| Crystal | Symmetry | System | Theory | Remark | Result |
|---|---|---|---|---|---|
| vacant O site in amorphous Ga–Zn oxide (Ga:Zn = 2:1) | - | 168-atom cell, configuration 1 | DD-PBE0 + transition-state theory with r2SCAN prefactors | a learned potential made the glass; not checked against measurements | log10 of the defect's diffusivity in cm²/s (at 100 °C, Fermi level at the conduction band minimum, with trapping at charge 0) -47.8; log10 of the defect's diffusivity in cm²/s (at 200 °C, Fermi level at the conduction band minimum, with trapping at charge 0) -37.8; log10 of the defect's diffusivity in cm²/s (at 300 °C, Fermi level at the conduction band minimum, with trapping at charge 0) -31.3; log10 of the defect's diffusivity in cm²/s (at 400 °C, Fermi level at the conduction band minimum, with trapping at charge 0) -26.7 |
| amorphous SiO$_{2}$ with a surface OH concentration of 4.1 × 10¹⁴ cm⁻² | - | etch step (*O)SiCl3 + HCl(g) + H2O(g) → *OH + H2O(g) + SiCl4(g) (HCl breaking the last Si-O back bond, with H2O as the proton's relay; once the site has reacted with 2 HCl), Si site with initial bond lengths Si-O 1.61 Å and Si-Cl 2.01, 2.03, 2.04 Å, breaking the 1.61 Å bond, 1.45 nm² cell | transition-state theory on HSE06-D3(BJ)//r2SCAN+rVV10 with a CCSD(T) cluster correction | r2SCAN+rVV10 missed its lab check on barriers; a proton is already shared or passed in the adsorbed state; one patch of a glass that a learned potential made; one site of one small amorphous model; the products lie above the transition state; the surface is metastable, as it has a lower form | log10 of the rate constant of crossing the barrier in s⁻¹ (from the adsorbed state, 25 °C) -10.9; log10 of the rate constant of crossing the barrier in s⁻¹ (from the adsorbed state, 250 °C) -1.1; log10 of the rate constant of crossing the barrier in s⁻¹ (from the adsorbed state, 600 °C) 4.2 |
| gaseous SeCl(NHMe) | - | name: chloro(methylamido)selenium | CCSD(T)//ωB97X-D3(BJ) | not checked against measurements | vertical ionization energy 8.96 eV; adiabatic ionization energy 8.49 eV; adiabatic electron affinity (the anion is in loosely held pieces) 1.84 eV; anion vertical detachment energy (the anion is in loosely held pieces) 4.13 eV |
| zincblende ZnSe | F$\bar{4}$3m | W in an interstitial position | DFT-r2SCAN | - | Bader charge of the W atom (defect charge +3) 1.15 e; Bader charge of the W atom (defect charge +2) 0.91 e; Bader charge of the W atom (defect charge +1) 0.69 e; Bader charge of the W atom (defect charge 0) 0.46 e |
| dissociation of adsorbed Ru(C$_{2}$H$_{5}$) into adsorbed Ru(C$_{2}$H$_{4}$) and H on Ru(10$\bar{1}$1) | - | - | harmonic transition-state theory on r2SCAN+rVV10//rev-vdW-DF2 | the same calculation in rev-vdW-DF2 missed its lab check on barriers; the barrier may be too low, as DFT didn't follow the whole path | log10 of the forward rate constant in s⁻¹ (200 °C) 10.6; log10 of the forward rate constant in s⁻¹ (300 °C) 10.9; log10 of the forward rate constant in s⁻¹ (400 °C) 11.1; log10 of the backward rate constant in s⁻¹ (300 °C, per site at unit coverages) 7.0 |
| elementary step Al(C$_{2}$H$_{5}$)$_{3}$Br* + TiBr$_{3}$* → Al(C$_{2}$H$_{5}$)$_{2}$Br* + Ti(C$_{2}$H$_{5}$)Br$_{3}$* on the Al-terminated (110) surface of γ-TiAl | - | - | optB88-vdW//rev-vdW-DF2 | this method puts whole depositions too far uphill | reaction energy (each species adsorbed separately) -0.61 eV |
| step with initial state cyclo[C(CCH)CCCHCH]* and final state CHCC(C)CHCHC* on Ir (211) | - | - | RPBE//rev-vdW-DF2 | not checked against measurements | reaction energy (each species adsorbed separately) -0.40 eV |
| GeF$_{3}$-OSiH$_{3}$ + HF$_{2}$⁻ reaction (aqueous, Ge-O cleavage, SiGe oxide cluster model) | - | 3 additional explicit water molecules, 1 M etchant, associative mechanism | PBE0-D3(BJ)/SMD//B3LYP-D4 | this method missed its lab check; the change with temperature is unreliable | log10 of the Eyring rate per bond in s⁻¹ (80 °C, 1 mol/L of etchant) 6.3 |
| Ti2N | P42/mnm | dissolved Ge, rich limits set by the pure elements or spontaneous vacancies, ignoring other compounds | RPBE on r2SCAN geometries | not checked against measurements; a lower, disordered structure isn't counted; this route is in doubt | equilibrium activation energy of diffusion as an interstitial, from its most stable site (Ti-rich) 1.97 eV; equilibrium activation energy of diffusion as an interstitial, from its most stable site (N-rich) 2.04 eV |
| gas-phase EI fragmentation pathway WO2H2 + e⁻ → W(O)H2 + O⁺ + 2e⁻ | - | - | r2SCAN-D4//ωB97X-D3(BJ) | not checked against measurements | thermochemical threshold energy at 0 K 21.38 eV |
| polar orthorhombic (Pca21) HfO2 with Sc on 12.5% of the cation sites and compensating vacancies on 3.12% of the O sites | - | stress-free, one quasi-random Hf28Sc4O62 cell, uniform polarization reversal with oxygen crossing the cation planes, through Pbcm | DFT-r2SCAN | not checked against measurements | switching barrier 170.8 meV per formula unit; energy of the reversed state relative to the start, with the dopants left in place 7.2 meV per formula unit; spontaneous polarization (half the charge switched along c) 70.4 μC/cm² |
| Si(111):H (1 H per top Si) | - | etch step (*Si)GeCl3 + H2O(g) → *SiH + GeCl3(OH)(g) (H2O breaking the last Ge-Si back bond), A$_{cell}$ = 1.15 nm² | transition-state theory on rev-vdW-DF2//r2SCAN+rVV10 | r2SCAN+rVV10 missed its lab check on barriers | log10 of the rate of crossing the barrier in s⁻¹ (from the gas at 1 Torr, per free site, 25 °C) -31.0; log10 of the rate of crossing the barrier in s⁻¹ (from the gas at 1 Torr, per free site, 250 °C) -16.5; log10 of the rate of crossing the barrier in s⁻¹ (from the gas at 1 Torr, per free site, 600 °C) -8.7; log10 of the rate constant of crossing the barrier in s⁻¹ (from the adsorbed state, 25 °C) -25.6; log10 of the rate constant of crossing the barrier in s⁻¹ (from the adsorbed state, 250 °C) -9.9 |